Computed values

Crystal; Symmetry; System; Functional; Remark; Substitution energy [eV]
NbWSe₄; #164; point defect As_Se (site 4 of 4), site fraction 1/24; PBE+D3(BJ); -; 1.65
B2 RuAl; -; point defect As_Al, site fraction 1/16; r2SCAN+rVV10; doubtful: it includes the strain energy of another functional's geometry; 0.50
In; Fm-3m; Cd substituting for In, 1 in 27; r2SCAN; -; 0.14
TiSn₃S₆Se₂; #8; point defect Br_Se (next to 2 Sn and 1 Ti), site fraction 1/4; PBEsol; -; -1.01
Si4C3Ge; Amm2; In substituting for Si (next to 4 C), 1 in 16; LDA; doubtful: it includes the strain energy of another functional's geometry; -0.12
CuAl₃; #12; point defect Ge_Al (next to 9 Al and 3 Cu), site fraction 1/27; PBE; doubtful: it includes the strain energy of another functional's geometry; 0.62
CaIn₂Si₂; #3; point defect Sb_Si (5-fold site), site fraction 1/12; SevenNet-l3i5 (machine-learned potential); -; -0.75
GeSb2S4; R3m; Br substituting for S (site 2 of 4), 1 in 16; LDA; -; 0.10